First-principles data

[HSE06 ΔSCF on r2SCAN geometries] corundum (Al2O3), La_{Al}-Ga_{Al} associate, charge -2, atom: Al with 6 O at 1.86 to 1.96 Å, 2.9 Å from the defect (remark: such values missed their lab check, which had only other elements): binding-energy shift of the Al 2p photoemission peak from its position in the defect-free material = -1.11 eV